Calculated properties

Cd3Zn3SSe5 (space group P1), neutral Se monovacancy (V_Se) (site 2 of 5), 24-atom supercell, referenced to the pure elements; vdW-DF3-opt1 (remark: doubtful: it includes the strain energy of another functional's geometry); E_form 3.03 eV
Fe3RuCoNi2 (space group Amm2); PET-OMat-S (machine-learned potential); volume 11.8 Å³/atom
VSnS3Se (space group Ima2); PBEsol; magnetic moment per atom 0.15 μB/atom
Cd4SSe2Te (space group I-42m); HISS; calculated Eg (direct) 1.879 eV; hole effective mass mh* harmonically averaged over directions 0.338 m₀
WPt6Ni (space group P4/mmm), substitutional Al impurity at the Pt site (Al_Pt) (next to 8 Pt and 4 W), 1 in every 24 substituted; HSE06; D(E) averaged from about 0.4 eV below to about 0.4 eV above EF 0.407 states/eV per atom; near-EF spin polarization -18.21 %; net spin magnetic moment per cell 4.367 μ_B; maximum site-projected spin moment 1.022 μ_B
PbSn3Te3Se (space group Amm2); PET-OMAD-S (machine-learned potential); ΔHf -0.34 eV/atom
Ir3RhSi4 (space group Pm), substitutional Ge impurity at the Si site (Ge_Si) (site 3 of 4), 1 in every 16 substituted; OFR2; D(E) averaged from about 0.4 eV below to about 0.4 eV above EF 0.375 states/eV per atom
In2GaAlAs4 (space group P3m1), substitutional Si impurity at the Al site (Si_Al), 1 in every 4 substituted; PET-MAD-S 1.6 (machine-learned potential); ΔE_sub 1.37 eV
Al5PAsSb3 (space group Imm2), (010) surface, 8.4 Å film; SOGGA (remark: doubtful: it includes the strain energy of another functional's geometry); surface energy 0.69 J m-2
Mg5NiRh5P (space group P1), pair in the far arrangement; r2SCAN; closest separation of the Ni atom pair 4.021 Å
Mn4GeS8 (space group F-43m), (001) surface, 13.9 Å film; HSE06; calculated band gap Eg 0.00 eV
Ta2Al3(100) surface (space group Fdd2), thickness t = 4.6 Å; r2SCAN+SOC (remark: doubtful: it includes the strain energy of another functional's geometry); surface energy 1.82 J m-2